Simulation summary

Within PBE0-D3(BJ)//ωB97X-D3(BJ), the gas-phase oxidative addition WCp2 + CH3OH → WH(CH3O)Cp2 (remark: the same calculation in ωB97M-V missed its lab check on activation energies; strong spin-orbit coupling is left out) is found to have a Δ‡H at 298 K (singlet PES, referenced to separated reactants) of 16.3 kJ/mol.
the gas-phase formation of SiH3SiH2Cl and HCl from SiH2Cl2 and SiH4 by silylation was studied in PW6B95-D3(BJ)//ωB97X-D3(BJ) (remark: not checked against measurements), where its Δ‡H at 298 K (singlet PES, referenced to separated reactants) equals 220.4 kJ/mol.
Within PBE0-D3(BJ), the gas-phase reaction CoCp(CO)2 + HF → CoF(CO)2 + CpH (remark: not checked against measurements; the products need a change of spin; the barrier from the reactants' complex may be much higher) is found to have a single-step enthalpy of the transition state relative to separated reactants at 298 K of 131.6 kJ/mol and a ΔS_act at 298 K, 1 bar (one step, reactants at infinite separation) of -134 J/(mol K).
Within ωB97M-V//PBE0-D3(BJ), the gas-phase reaction Zn(C2H5)(acac) → ZnH(acac) + C2H4 (acac: acetylacetonate) (remark: this method missed its lab check on main-group barriers) is found to have an activation enthalpy of an individual reaction step at 298 K of 198.3 kJ/mol.
Within CCSD(T)//ωB97X-D3(BJ), the gas-phase formation of SiH3SiBr3 and SiH3Br from SiBr4 and Si2H6 by silylation (remark: not checked against measurements; its basis overbinds saddles with such heavy atoms, so the barrier is probably too low) is found to have a Δ‡H at 298 K (singlet PES, referenced to separated reactants) of 267.2 kJ/mol.
the gas-phase reaction GeH3(OiPr) → GeH3(OH) + propene was studied in PBE0-D3(BJ) (remark: not checked against measurements), where its single-step barrier height in enthalpy at 298 K equals 247.7 kJ/mol and its ΔS‡ (298 K, 1 bar), one step equals 9 J/(mol K).
Within PW6B95-D3(BJ)//ωB97X-D3(BJ), B(CH3)3 + HCl → BCl(CH3)2 + CH4 (gas-phase protonolysis) (remark: the same calculation in ωB97M-V missed its lab check on activation energies) is found to have a Δ‡H at 298 K (singlet PES, referenced to separated reactants) of 71.1 kJ/mol.
the gas-phase protolysis Ga(C2H5)3 + HI → Ga(C2H5)2I + C2H6 was studied in ωB97M-V//ωB97X-D3(BJ) (remark: this method missed its lab check on activation energies), where its Δ‡H at 298 K (singlet PES, referenced to separated reactants) equals 8.9 kJ/mol.
Within PBE0-D3(BJ)//ωB97X-D3(BJ), RhCl(PF3) + H2O → RhH(OH)Cl(PF3) (gas phase, oxidative addition) (remark: the same calculation in ωB97M-V missed its lab check on activation energies) is found to have an activation enthalpy at 298 K relative to the separated reactants on the triplet surface of 129.6 kJ/mol.
Within CCSD(T)//ωB97X-D3(BJ), RhCl(PF3) + CH4 → RhH(CH3)Cl(PF3) (gas phase, oxidative addition) (remark: the same calculation in ωB97M-V missed its lab check on activation energies; its basis overbinds saddles with such heavy atoms, so the barrier is probably too low) is found to have a Δ‡H at 298 K (singlet PES, referenced to separated reactants) of -20.9 kJ/mol.
Within ωB97M(2)//PBE0-D3(BJ), the gas-phase reaction P(OiPr)3 → P(OH)(OiPr)2 + propene (remark: not checked against measurements) is found to have a single-step barrier height in enthalpy at 298 K of 240.1 kJ/mol.
Within r2SCAN-D4//ωB97X-D3(BJ), the gas-phase reaction SiCl(CH3)3 + Si(NH2)3 → Si(CH3)3 + SiCl(NH2)3 (second reactant: a molecular model of a K centre, which is a threefold Si with an unpaired electron; surface modeled: silicon nitride) (remark: not checked against measurements) is found to have an enthalpy of activation at 298 K (doublet pathway, from separated reactants) of 44.2 kJ/mol.
Within r2SCAN-D4//PBE0-D3(BJ), the gas-phase reaction Ti(iBu)Cl3 → TiHCl3 + Me2C=CH2 (remark: not checked against measurements; the saddle lies below the separated products) is found to have a single-step barrier height in enthalpy at 298 K of 111.6 kJ/mol.
the oxo-transfer reaction MoO2Cl2 + CO → MoOCl2 + CO2 in the gas phase was studied in r2SCAN-D4//ωB97X-D3(BJ) (remark: the same calculation in ωB97M-V missed its lab check on activation energies), where its Δ‡H at 298 K (singlet PES, referenced to separated reactants) equals 91.7 kJ/mol.
the gas-phase reaction Y(dmap)3 + H2O → Y(OH)(dmap)2 + Hdmap (dmap: 1-dimethylamino-2-propoxo) was studied in r2SCAN-D4//PBE0-D3(BJ) (remark: not checked against measurements; the saddle lies below the separated products; the reactants first form a complex; the barrier from the reactants' complex may be much higher), where its single-step enthalpy of the transition state relative to separated reactants at 298 K equals -62.8 kJ/mol.
the gas-phase reaction NiBr2 + NH3 → NiBr(NH2) + HBr was studied in ωB97M(2)//PBE0-D3(BJ) (remark: not checked against measurements; the saddle lies below the separated products; the barrier from the reactants' complex may be much higher), where its single-step enthalpy of the transition state relative to separated reactants at 298 K equals 91.7 kJ/mol.
Within CCSD(T)//ωB97X-D3(BJ), the gas-phase abstraction TiF4 + SiH3 → TiF3 + SiH3F (remark: the same calculation in ωB97M-V missed its lab check on activation energies; its basis overbinds saddles with such heavy atoms, so the barrier is probably too low) is found to have an enthalpy of activation at 298 K (doublet pathway, from separated reactants) of 32.6 kJ/mol.
Within r2SCAN-D4//PBE0-D3(BJ), the gas-phase reaction ZnEt2 → ZnHEt + C2H4 (remark: not checked against measurements) is found to have a single-step barrier height in enthalpy at 298 K of 169.8 kJ/mol.
the gas-phase reaction TiCl3(NHEt) → TiCl3(NH2) + C2H4 was studied in CCSD(T)//PBE0-D3(BJ) (remark: not checked against measurements), where its single-step barrier height in enthalpy at 298 K equals 298.1 kJ/mol.
Within ωB97M(2)//PBE0-D3(BJ), the gas-phase reaction Si2Cl6 + NH3 → Si(SiCl3)Cl2(NH2) + HCl (remark: not checked against measurements; the barrier from the reactants' complex may be much higher) is found to have a single-step enthalpy of the transition state relative to separated reactants at 298 K of 44.2 kJ/mol.
the gas-phase reaction EtCpH → cyclo[C(CHCH3)CHCHCHCH] + H2 (EtCpH: 1-ethylcyclopentadiene) was studied in optB88-vdW//PBE0-D3(BJ) (remark: the same calculation in ωB97M-V missed its lab check on main-group barriers), where its activation enthalpy of an individual reaction step at 298 K equals 347.7 kJ/mol.
the gas-phase reaction SiI2(CH3)2 → SiI2CH2 + CH4 was studied in r2SCAN-D4//PBE0-D3(BJ) (remark: the same calculation in ωB97M-V missed its lab check on main-group barriers), where its activation enthalpy of an individual reaction step at 298 K equals 364.2 kJ/mol.
the gas-phase reaction Ti(NiPr2)(OMe)3 → TiH(OMe)3 + iPrN=CMe2 was studied in ωB97M(2)//PBE0-D3(BJ) (remark: not checked against measurements), where its single-step barrier height in enthalpy at 298 K equals 172.5 kJ/mol.
the gas-phase reaction Al(CH3CH(CH3)O)(CH3)2 + Si(OH)(OSiH3)3 → Al(OSi(OSiH3)3)(CH3CH(CH3)O)(CH3) + CH4 (second reactant: a molecular model of a lone silanol; surface modeled: silica) was studied in r2SCAN-D4//ωB97X-D3(BJ) (remark: not checked against measurements), where its Δ‡H at 298 K (singlet PES, referenced to separated reactants) equals -54.5 kJ/mol.